First-principles data

r2SCAN predicts that Zr$_{2}$O (P-3m1, trigonal) (NM calculation) has an enthalpy of formation of -1.91 eV per atom.
r2SCAN predicts that Hf2Ta6N9 (Amm2) has an enthalpy of formation of -1.35 eV per atom.
r2SCAN gives Nd6Y6B5I49 (C2) an enthalpy of formation of -1.22 eV per atom.
HSE06+D3 predicts that BiMgAsBr2 (R3m) has an enthalpy of formation of -0.92 eV per atom.
r2SCAN+rVV10 predicts that MnPd$_{15}$Se$_{31}$I (P1, triclinic) has an enthalpy of formation of -0.30 eV per atom.
r2SCAN+rVV10 predicts that K$_{3}$RaSrBi$_{3}$S$_{8}$ (R-3m, rhombohedral) has an enthalpy of formation of -1.30 eV per atom.
r2SCAN predicts that Fe$_{4}$CoSb$_{2}$Te$_{2}$ (Cm, monoclinic) has an enthalpy of formation of 0.01 eV per atom.
r2SCAN gives AlZrTe (P4/nmm, tetragonal) an enthalpy of formation of -0.68 eV per atom.
r2SCAN+rVV10 predicts that MgHg₂Cd₈ReS₁₂ (P1) has an enthalpy of formation of -0.58 eV per atom.
r2SCAN gives Tm$_{4}$RuPt$_{11}$ (P4/m, tetragonal) an enthalpy of formation of -1.08 eV per atom.
r2SCAN gives CaSb (P-62m, hexagonal) an enthalpy of formation of -1.10 eV per atom.
r2SCAN0 predicts that Sr$_{8}$Ca$_{7}$CrO$_{16}$ (P-1, triclinic) has an enthalpy of formation of -2.94 eV per atom.
r2SCAN+U predicts that Mg$_{5}$FeO$_{6}$ (C2/m, monoclinic) has an enthalpy of formation of -2.77 eV per atom.
r2SCAN+rVV10 gives AgMgZnAlTe$_{4}$ (I-4, tetragonal) an enthalpy of formation of -0.58 eV per atom.
Experiment gives HfO2 (phase not stated) a formation enthalpy of -266 kcal/mol, or -3.84 eV/atom (298 K). r2SCAN gives HfO$_{2}$ (R-3, rhombohedral) an enthalpy of formation of -3.69 eV per atom.
r2SCAN gives TlLuO$_{2}$ (R-3m, rhombohedral) an enthalpy of formation of -2.55 eV per atom.
r2SCAN+rVV10 predicts that LiMgCd$_{2}$ZnInS$_{6}$ (P2/m, monoclinic) has an enthalpy of formation of -1.00 eV per atom.
r2SCAN gives Mg4Ta6Mo6InGeC9 (Cm) an enthalpy of formation of -0.35 eV per atom.
HSE06 gives ordered Cd$_{0.25}$Zn$_{0.75}$O (P3m1, trigonal) an enthalpy of formation of -1.37 eV per atom.
r2SCAN+U gives 6H-SrMnO$_{3}$ an enthalpy of formation of -2.54 eV per atom.
r2SCAN gives Tm8Ru3Pt21 (Fm-3m) an enthalpy of formation of -1.03 eV per atom.
r2SCAN+rVV10 predicts that BiInO$_{4}$ (P2/c, monoclinic) has an enthalpy of formation of -1.37 eV per atom.
r2SCAN+rVV10 predicts that TlBaBiTeO$_{6}$ (F-43m, cubic) has an enthalpy of formation of -1.68 eV per atom.
r2SCAN+rVV10 predicts that Ga$_{2}$Al$_{2}$GeSb$_{2}$Te (P2$_{1}$2$_{1}$2, orthorhombic) has an enthalpy of formation of -0.22 eV per atom.
r2SCAN gives La$_{4}$Be$_{2}$Al$_{2}$O$_{11}$ (C2, monoclinic) an enthalpy of formation of -3.46 eV per atom.
r2SCAN+rVV10 predicts that MgTiTa$_{2}$Mo$_{2}$O$_{12}$ (Cmmm, orthorhombic) has an enthalpy of formation of -2.79 eV per atom.
HSE06+D3 predicts that K$_{2}$NaGaAs$_{2}$ (Ibam, orthorhombic) has an enthalpy of formation of -0.63 eV per atom.
r2SCAN gives LiSr$_{4}$CuSe$_{2}$F$_{6}$ (P-4m2, tetragonal) an enthalpy of formation of -3.25 eV per atom.
r2SCAN predicts that Ca6Lu4CoNi15GaSi3 (P-1) has an enthalpy of formation of -0.38 eV per atom.
r2SCAN predicts that Sn$_{2}$GeO$_{6}$ (P-42$_{1}$m, tetragonal) has an enthalpy of formation of -1.81 eV per atom.
r2SCAN predicts that Ti$_{8}$C$_{3}$N$_{4}$ (P4$_{3}$32, cubic) has an enthalpy of formation of -1.55 eV per atom.
r2SCAN predicts that Ta2TcB2 (P4/mbm) has an enthalpy of formation of -0.80 eV per atom.